DFT results

| formula | space group | case | theory | remark | surface energy σ [J/m^2] |
|---|---|---|---|---|---|
| SrPt2Al2 | I4/mmm | (103) surface | DFT (r2SCAN) | - | 1.06 |
| tetragonal CaCu6Ge2 (102) | P4/mmm | - | DFT (r2SCAN) | - | 1.18 |
| NiTeO4 | P21/c | (11-1) surface | r²SCAN+U | - | 1.07 |
| rhombohedral Cs2HfO12Te3 (01-12) | R-3m | - | DFT (r2SCAN) | may be polar | 1.37 |